DFT results

Calculations on the etch step H(g) → H (on the site's neighbour Si), with the surface's Ge-Si parted (the first reaction of H• near the Ge-Si back bond of (*Si)2(*SiCl)GeCl) on (2×1)-reconstructed Si₀.₅Ge₀.₅(100) surface with each dimer atom terminated by one chlorine atom (near the site: one Si that starts bonded to Si at 2.34, Ge at 2.39, Ge at 2.40 and Ge at 2.40 Å, 1.22 nm² cell) with HSE06-D3(BJ)//r2SCAN+rVV10 (remark: this method missed its lab check on barriers; another bond may react more easily; one random arrangement of the alloy; semilocal DFT tends to lower or remove radicals' barriers; the saddle may be that of another motion) yield an E_act (adsorbed reactants → TS) of 0.04 eV, an E(TS) − E(separated reactants) of 0.01 eV, an Ea (reverse) of 1.07 eV and an overall energy barrier (largest rise from any state to a later one) of 0.04 eV.